PET-OMAD-S (machine-learned potential) gives a (010)-oriented surface of ordered Zr0.5Ti0.5Si2 (Amm2) (thickness t = 3.6 Å) a surface energy of 2.11 J m-2.
DFT (r2SCAN) predicts that a (111)-oriented surface of LuGa3 (Pm-3m) (thickness t = 7.2 Å) has a surface energy of 1.08 J m-2.
DFT (PBE) gives a (001)-oriented surface of orthorhombic perovskite LaScO3 (thickness t = 5.7 Å) a surface energy of 1.09 J m-2.
DFT (PBE) predicts that a sheet of HfNb3S8 (P-3m1) (1 layer) has an electron work function of 5.42 eV.